First-principles data

We ran HISS on a C dangling bond (backed by three Si, a C adatom over a second-layer C) with added SH near the interface of SiO2 on the polar faces of 4H-SiC (0.4 Å into the amorphous SiO2 from interface 1, the Si face, (0001), of 4H-SiC against SiO2) (remark: one site in one model; a lower structure may be missing; the passivant also bonds to other atoms; the defect moves or rebonds away from this site; the same calculation in HSE06 missed its lab check) and found that its +2/+1 trap level above the valence band edge of 4H-SiC is 1.06 eV.

When the Al2O3/4H-SiC(0001) interface with one nearby Si atom replaced by C (4H-SiC (0001) (Si face) against Al2O3, interface 1, 1.0 Å deep on the 4H-SiC side, C_3O_1 site) is calculated with TASK (remark: one site in one model; includes a wider rearrangement of the stack; not converged with the cell's size; an unsure charge correction; the same calculation in HSE06 missed its lab check), the 0/-2 trap level above the valence band edge of 4H-SiC is 2.24 eV.